Simulation summary

crystal & symmetry & case & method & remark & result \\
\hline
cubic Cu & Fm-3m & interstitial-interstitial C–N complex, 108-atom host supercell & PBEsol on rescaled r2SCAN geometries & not checked against measurements & E_bind for the most energetically favourable geometry found (positive if bound) 0.122 eV \\
isolated Ti atom on defective free-standing ML 1H-MoS2 (one V_S, upper S sublayer) & - & - & RPBE on r2SCAN+rVV10 geometries & the same calculation in r2SCAN+rVV10 missed its lab check & E_sheet + E_free atom − E_sheet+atom at the most stable site 4.80 eV; ΔE at the most stable site, relative to an adatom on the defect-free sheet -2.72 eV \\